Calculated properties

BaAgF5 (space group P-1), (010) surface, 13.5 Å film by r2SCAN → electron affinity χ 6.60 eV
Ga4InAs2Sb3 (space group I-4m2, #119), (100) surface, 4.3 Å slab by TM → electron affinity χ 4.03 eV
ZrO2 (space group C2/m, #12), (010) surface, 11.8 Å slab by r²SCAN+D3(BJ)-ATM → electron affinity χ 2.41 eV [observed: ZrO2 (phase not stated): electron affinity 2.07 eV]
ordered Mg0.5Zn0.5Se (space group Pmn21, #31), (100) surface, 10.2 Å slab by HSE06 → electron affinity χ 3.31 eV
PtKRbTe2 (space group Imm2, #44), (100) surface, 4.0 Å slab by HSE06 → electron affinity χ 3.74 eV
Ga2In3P3Sb2 (space group Cm, #8), (010) surface, 6.3 Å slab by PBEsol → electron affinity χ 4.73 eV
AlGa4PSb4 (space group Imm2, #44), (100) surface, 8.5 Å slab by optPBE-vdW → electron affinity χ 4.41 eV
Cd5OS4 (space group I-4m2, #119), (100) surface, 4.1 Å slab by PBEsol (remark: doubtful: the cells may differ in a second way, such as a distortion that only some of them made, so their differences needn't come from the stated change) → electron affinity χ 4.20 eV
Sn2TeSe6 (space group C2/m), sheet, 2 layers by HSE06+D3 → electron affinity χ 4.91 eV
VGaO3 (space group Cmcm), (010) surface, 6.0 Å film by r2SCAN (remark: not the ground state) → electron affinity χ 3.95 eV
AgCs2Cl7 (space group I4/mmm, #139), (010) surface, 15.1 Å slab by PBEsol → electron affinity χ 5.95 eV
ordered CdS0.2Te0.8 (space group Imm2, #44), (100) surface, 6.7 Å slab by HSE06 → electron affinity χ 3.56 eV
HgMg2Se3 (space group Cc, #9), (010) surface, 12.7 Å slab by r2SCAN → electron affinity χ 4.25 eV
CeBaN2 (space group P63/mmc, #194), (11-20) surface, 5.5 Å slab by HSE06 → electron affinity χ 1.17 eV
Be2MgP2 (space group P-3m1, #164), (10-11) surface, 14.0 Å slab by SCAN → electron affinity χ 3.01 eV
SrS3, film, in (100) orientation,, approximately 13 Å thick, with Te on the outermost S sites by BEEF-vdW → electron affinity χ 4.24 eV
MoCu2Se4 (space group I-42m, #121), 2D sheet, layer count 3 by r²SCAN+rVV10 → electron affinity χ 4.41 eV
TlBeBr3 (space group C2/m, #12), (001) surface, 16.3 Å slab by HSE06 → electron affinity χ 2.61 eV
Co2TeO3Cl2, N on the O site (site 2 of 2) in a sheet, sublattice concentration 1/12 by r2SCAN → electron affinity χ 6.18 eV
AlAgMg2S4 (space group I-42m, #121), (100) surface, 5.7 Å slab by PBEsol → electron affinity χ 4.40 eV
Li2PbF6 (space group P-31m), (11-20) surface, 7.6 Å film by HISS → electron affinity χ 7.05 eV
CuScBaTe3 (space group P21/m, #11), (001) surface, 9.2 Å slab by AM05 → electron affinity χ 3.84 eV
In2ZrF6 (space group C2/m), (010) surface, 11.6 Å film by HSE12s → electron affinity χ 3.19 eV
InZnCsP2 (space group C2/m, #12), (010) surface, 8.3 Å slab by HSE06 → electron affinity χ 2.72 eV
Ga2TeS (space group C2/m), sheet, 2 layers by MGGAC → electron affinity χ 3.93 eV
AuMnO3 (space group P21/m, #11), (100) surface, 4.4 Å slab by PBEsol (remark: not the ground state) → electron affinity χ 5.49 eV
CuAgF6 (space group R-3, #148), (10-10) surface, 6.1 Å slab by HISS → electron affinity χ 8.66 eV
Fr4OCl2, (100) film, about 14 Å thick (on the ordered crystal's own axes), with Rb for the outermost Fr by HSE06 → electron affinity χ 1.38 eV
ordered MgS0.5Te0.5 (space group R3m, #160), (11-20) surface, 6.4 Å slab by HISS+SOC → electron affinity χ 2.82 eV
Bi3SbS6, film, in (110) orientation,, thickness t ≈ 8 Å (ordered-cell indices) by HSEsol → electron affinity χ 4.32 eV
Hg4CdSSe4 (space group I-4m2, #119), (100) surface, 6.4 Å slab by HISS → electron affinity χ 4.29 eV
ordered HgSe0.5Te0.5 (space group Pmn21, #31), (110) surface, 8.0 Å slab by PBEsol → electron affinity χ 4.30 eV